clean NiSi(010) surface (indexed in Pnma with b as the shortest axis), surface Si atom (bonded to 4 Ni and Si, and to O of the adsorbate; level with the adsorbate-free surface's top heavy atom) beside intact adsorbed EtCOOH, coverage 0.89 per nm²
functional: RPBE ΔSCF on r²SCAN+rVV10 geometries
remark: its lab check passed, but had no case like this; the thin slab distorts; the surface is metastable, as it has a lower form; at best metastable, as a reacted form is lower; a bond of the surface opens
core-level Si 2p3/2 binding energy (from the Fermi level, calibrated to one measured line): 99.79 eV
core-level Si 2p3/2 binding-energy shift (relative to the substrate's own line): 0.11 eV

dried amorphous SiO$_{2}$ substrate with exposed, strained silicon sites and 1.4 × 10¹⁴ free OH groups per cm², Si atom (in C4H13N2Si; bonded to H and 2 N, and to O of the surface) of reacted SiH(NMe2)3 (split into C4H13N2Si (on O) and C2H6N (on Si)), coverage 0.69 per nm²
functional: PBEsol ΔSCF on r²SCAN+rVV10 geometries
remark: its lab check passed, but had no case like this; one small patch, and a learned potential made the glass; the surface is metastable, as it has a lower form; other products may be lower
core-level Si 2p3/2 binding energy (from the vacuum level of the adsorbate-free surface, calibrated to one measured line): 107.00 eV
core-level Si 2p3/2 binding-energy shift (relative to the substrate's own line): -1.57 eV